Computed values

With Stillinger-Weber (force field), we obtain for CdZnS2 (space group P3m1) (-1% biaxial strain in the (0001) plane) an E(ε) − E(0) of 2.162 meV atom⁻¹ and a direction-averaged in-plane stress σ_ip (positive for tension) of -1.570 GPa. Calculations on Sr3Cu2Zn2As4 (space group P-3m1) (-1.2% biaxial strain in the (0001) plane) with DFT-r2SCAN yield an E(ε) − E(0) of 3.307 meV atom⁻¹ and a direction-averaged in-plane stress σ_ip (positive for tension) of -1.925 GPa. With CHGNet 0.3.0 (machine-learned potential), we obtain for Ca2Cu6P5 (space group I4/mmm) (-2.4% biaxial strain in the (001) plane) an E(ε) − E(0) of 4.906 meV atom⁻¹ and a direction-averaged in-plane stress σ_ip (positive for tension) of -1.998 GPa. With vdW-DF-cx, we obtain for stannite-type copper cadmium tin sulfide (-1% axial strain in the [100] direction) an E(ε) − E(0) of 0.721 meV atom⁻¹ and a tension-positive uniaxial stress of -0.336 GPa. Calculations on Fe3Co2 (space group P-3m1) (-4.5% biaxial strain in the (0001) plane, other dimensions held) with PET-OMat-S (machine-learned potential) yield an E(ε) − E(0) of 62.61 meV atom⁻¹ and a direction-averaged in-plane stress σ_ip (positive for tension) of -18.76 GPa. With SevenNet-0 (machine-learned potential), we obtain for NbPt (space group P2/m) (+2.25% shear strain between [001] and [010]) an E(ε) − E(0) of 1.300 meV atom⁻¹ and a shear stress component of 1.111 GPa. With EAM (force field), we obtain for Pd3Ag2 (space group P4/mmm, #123) (ε_biax = -1% in the (001) plane) an E(ε) − E(0) of 1.275 meV atom⁻¹ and a direction-averaged in-plane stress σ_ip (positive for tension) of -1.371 GPa. Calculations on Sn7Ge7Si2 (space group P3m1) (-2% biaxial strain in the (10-10) plane) with SOGGA yield an E(ε) − E(0) of 8.720 meV atom⁻¹ and a direction-averaged in-plane stress σ_ip (positive for tension) of -2.495 GPa. Calculations on Cs2PdF3Br (space group Amm2, #38) (ε_biax = -0.75% in the (001) plane) with DFT-PBEsol yield an E(ε) − E(0) of 0.368 meV atom⁻¹ and a direction-averaged in-plane stress σ_ip (positive for tension) of -0.279 GPa. Calculations on Cd5Se4Te (space group R3m) (+0.5% biaxial strain in the (11-20) plane) with DFT-r2SCAN yield an E(ε) − E(0) of 0.239 meV atom⁻¹ and a direction-averaged in-plane stress σ_ip (positive for tension) of 0.375 GPa. Calculations on NbAu (space group P4/mmm) (+1% biaxial strain in the (001) plane) with PET-OMat-S (machine-learned potential) yield an E(ε) − E(0) of 2.510 meV atom⁻¹ and a direction-averaged in-plane stress σ_ip (positive for tension) of 2.321 GPa. With DFT-HSE06, we obtain for RuAgF6 (space group R-3, #148) (+2.4% axial strain in the [0001] direction) (remark: doubtful: the cell may not be fully relaxed) an E(ε) − E(0) of 0.254 meV atom⁻¹. Calculations on MgFePd6 (space group P4/mmm, #123) (ε_biax = -1% in the (001) plane) with DFT-PBEsol yield an E(ε) − E(0) of 1.483 meV atom⁻¹ and a direction-averaged in-plane stress σ_ip (positive for tension) of -1.717 GPa. Calculations on Ag2ZnSiSSe3 (space group Cm, #8) ((001) in-plane biaxial strain of +2.4%, no out-of-plane cell relaxation) with DFT-PBEsol yield an E(ε) − E(0) of 10.37 meV atom⁻¹ and a direction-averaged in-plane stress σ_ip (positive for tension) of 2.985 GPa. Calculations on YRu3Si2 (space group P6/mmm) (-2% biaxial strain in the (10-10) plane) with PET-MAD-S 1.6 (machine-learned potential) yield an E(ε) − E(0) of 13.65 meV atom⁻¹ and a direction-averaged in-plane stress σ_ip (positive for tension) of -6.901 GPa. Calculations on YFe2GeP (space group I4mm, #107) (-1.2% axial strain in the [110] direction) with MACE-MPA-0 (machine-learned potential) yield an E(ε) − E(0) of 1.146 meV atom⁻¹ and a tension-positive uniaxial stress of -2.080 GPa. Calculations on AgZnGaS3 (space group Cm, #8) ((001) in-plane biaxial strain of +2%, no out-of-plane cell relaxation) with DFT-PBEsol yield an E(ε) − E(0) of 6.956 meV atom⁻¹ and a direction-averaged in-plane stress σ_ip (positive for tension) of 2.959 GPa. With r2SCAN+SOC, we obtain for Ni2GeS4 (space group Fd-3m) (-3% biaxial strain in the (001) plane) (remark: doubtful) an E(ε) − E(0) of 2.637 meV atom⁻¹. With DFT-r2SCAN, we obtain for Ca3SiO (space group Imma, #74) ((010) in-plane biaxial strain of -4.5%, no out-of-plane cell relaxation) an E(ε) − E(0) of 51.67 meV atom⁻¹ and a direction-averaged in-plane stress σ_ip (positive for tension) of -9.685 GPa. Calculations on TaNb5P6 (space group Amm2, #38) (ε_biax = -2% in the (100) plane) with PET-MAD-S 1.6 (machine-learned potential) yield an E(ε) − E(0) of 11.04 meV atom⁻¹ and a direction-averaged in-plane stress σ_ip (positive for tension) of -5.725 GPa. With MACE-MPA-0+D3(BJ) (machine-learned potential), we obtain for In2Al6As6BiSb (space group Cm, #8) (shear strain of +4.5% between the [100] and [010] directions) an E(ε) − E(0) of 3.521 meV atom⁻¹ and a shear stress component of 0.972 GPa. Calculations on WC-type molybdenum monocarbide (+1% axial strain in the [1-100] direction) with MACE-MPA-0 (machine-learned potential) yield an E(ε) − E(0) of 1.294 meV atom⁻¹ and a tension-positive uniaxial stress of 4.018 GPa. Calculations on C3H5N9 (space group P-1, #2) ((001) in-plane biaxial strain of +3%, no out-of-plane cell relaxation) with rVV10 yield an E(ε) − E(0) of 3.078 meV atom⁻¹ and a direction-averaged in-plane stress σ_ip (positive for tension) of 1.497 GPa. With PET-OMat-S (machine-learned potential), we obtain for Li2MnSnSe4 (space group I-4) (+3% biaxial strain in the (110) plane, other dimensions held) an E(ε) − E(0) of 9.819 meV atom⁻¹ and a direction-averaged in-plane stress σ_ip (positive for tension) of 1.876 GPa.